Simulation summary

compound; space group; system; theory; remark; electron effective mass [m_e]
hexagonal CsAlSiO4; P6_3, No. 173; -; PBE; -; 0.44
monoclinic GeSiN2O; Cm, No. 8; -2.25% (100) biaxial strain; LDA; -; 0.42
GeSb2S2Te2; -; two-dimensional structure, biaxial in-plane strain ε = +1.6%; rVV10; -; 0.12
AgBiO2; P4mm; -; r²SCAN+rVV10; doubtful: the gap is so narrow that the bands may be inverted; 0.46
rhombohedral BaSrF2Cl2; R-3m, No. 166; -; PBEsol; -; 1.09
Mg3SeTe2; Immm; -; PBEsol; doubtful; 0.23
MoO3 (molybdic oxide); -; two-dimensional structure, biaxial in-plane strain ε = +1.5%; PBE; -; 0.82
tetragonal Ga2Al3As5; I-4m2, No. 119; under 6 GPa pressure; PW91; doubtful; 0.34